Q: What does r2SCAN on r2SCAN+rVV10 geometries give for S-site-doped 2H-MoS$_2$ (P63/mmc) with an atomic ratio Br/(S + Br) of 1% (3.7×10²⁰ cm⁻³) (bulk layered crystal, periodic array of neutral dopants, at the undoped r2SCAN+rVV10 lattice, site symmetry m, no spin-orbit coupling) (remark: not checked against measurements; another form is close in energy, and other methods may prefer it)?
A: The projection of the CBM state onto Br is 1.9 % and the minority-minus-majority spin splitting of the conduction band minimum (CBM) is -0.009 eV.

Q: What does r2SCAN on r2SCAN+rVV10 geometries give for S-site-doped 2H-MoS$_2$ (P63/mmc) with an atomic ratio Br/(S + Br) of 1.56% (5.8×10²⁰ cm⁻³) (bulk layered crystal, periodic array of neutral dopants, at the undoped r2SCAN+rVV10 lattice, site symmetry m, no spin-orbit coupling) (remark: not checked against measurements; another form is close in energy, and other methods may prefer it)?
A: The projection of the CBM state onto Br is 2.0 % and the minority-minus-majority spin splitting of the conduction band minimum (CBM) is -0.015 eV.